Computed values

According to DFT (PBE), LiGaS2 (I-42d) has a lattice parameter along the a axis of 5.638 Å and a unit-cell parameter c of 10.45 Å. At the DFT (PBEsol) level, Zr substituting for Hf in HfNb2CN2 (P-3m1) (1 in 4) shows a lattice parameter along the a axis of 3.146 Å, a unit-cell parameter c of 7.710 Å, an average bond length at the dopant site (6 nearest neighbors) of 2.250 Å and a relative variation of the volume per atom of 0.225 %. At the DFT (PBE) level, monoclinic InGaSTe (C2) shows a lattice parameter along the a axis of 10.66 Å, a lattice parameter b of 8.480 Å, a unit-cell parameter c of 6.605 Å, a D_calc of 4.799 g/cm³, a mean nearest-neighbor separation of 2.622 Å and a cell angle beta (conventional cell) of 127.1 degrees. According to r2SCAN meta-GGA, a zirconium dopant on a hafnium site in tetragonal HfNbC2 (P4/mmm) (substituted fraction x = 1/8) has a lattice parameter along the a axis of 3.224 Å, a unit-cell parameter c of 4.552 Å, an average bond length at the dopant site (6 nearest neighbors) of 2.294 Å and a relative variation of the volume per atom of 0.316 %. According to DFT (PBEsol), hexagonal tin carbide (SnC) (P63mc) has a lattice parameter along the a axis of 3.558 Å and a unit-cell parameter c of 23.25 Å. According to DFT (PBE), Zn substituting for Pt in pyrite-type PtBi2 (Pa-3) (12.5% Zn) has a lattice parameter along the a axis of 6.860 Å, an average bond length at the dopant site (6 nearest neighbors) of 2.889 Å and a relative variation of the volume per atom of 0.899 %. At the DFT (PBE) level, an arsenic dopant on a silicon site in orthorhombic Pt3PdSi2 (C222) (with 25% arsenic) shows a lattice parameter along the a axis of 5.592 Å, a lattice parameter b of 6.231 Å, a unit-cell parameter c of 5.586 Å, an average bond length at the dopant site (8 nearest neighbors) of 2.569 Å and a relative variation of the volume per atom of 2.902 %. When InP (F-43m) is measured, a = 5.869 Å (zincblende, table headed low temperature). At the DFT (PBEsol) level, zinc-blende InP (F-43m) shows a lattice parameter along the a axis of 5.874 Å. According to r2SCAN meta-GGA, hexagonal LaYAl6 (P-6m2) has a lattice parameter along the a axis of 6.529 Å and a unit-cell parameter c of 4.557 Å. At the DFT-LDA level, rhombohedral K2ClI (R-3m) shows a lattice parameter along the a axis of 4.521 Å, a unit-cell parameter c of 22.40 Å, a D_calc of 3.022 g/cm³, a mean nearest-neighbor separation of 3.147 Å and a shortest interatomic distance d_min of 3.079 Å. At the DFT (PBE) level, an arsenic dopant on a silicon site in B27 titanium monosilicide (substituted fraction x = 1/16) shows a lattice parameter along the a axis of 6.535 Å, a lattice parameter b of 3.660 Å, a unit-cell parameter c of 5.012 Å, an average bond length at the dopant site (9 nearest neighbors) of 2.615 Å and a relative variation of the volume per atom of 0.421 %. At the PBE+D3(BJ) level, Cl substituting for S (site 7 of 7) in Mo2Ta2S7Se (P3m1) (1 in 21) shows a lattice parameter along the a axis of 3.237 Å, a unit-cell parameter c of 24.25 Å, an average bond length at the dopant site (3 nearest neighbors) of 2.513 Å and a relative variation of the volume per atom of -0.035 %.